1. Ta$_3$BeB$_5$ (space group #189): r2SCAN meta-GGA atomic volume 9.3 Å3/atom
2. Rh$_3$Si$_2$Te$_4$ (space group #14): r2SCAN+rVV10 ρ$_{calc}$ 7.82 g/cc, energy above the convex hull of competing phases 47 meV/atom, cohesive energy per atom 4.62 eV/atom, density of states at the Fermi level 0.49 per eV per atom
3. Rb$_2$BeSiO$_4$ (space group #216): r2SCAN meta-GGA E$_f$ -2.63 eV/atom
4. CuKrAt (space group P4/nmm): r2SCAN+D4 net magnetic moment μ 0.00 μ_B/atom
5. Al$_3$Sc alloyed with 5% Nb occupying Sc sites: PBE anti-phase boundary (APB) energy on the primary slip plane 449 mJ/m², γ$_{APB}$ (cross-slip plane) 296 mJ/m², solute-induced change in lattice parameter -0.677 %
6. LaPdSb$_2$ (space group #129): r2SCAN meta-GGA E$_f$ -0.98 eV/atom
7. TlS (space group Fm-3m), (100) surface: DFT (PBE) surface energy per unit area 0.16 J/m²
8. Li$_2$SiS$_3$ (space group #36): r2SCAN+rVV10 E$_f$ -1.21 eV/atom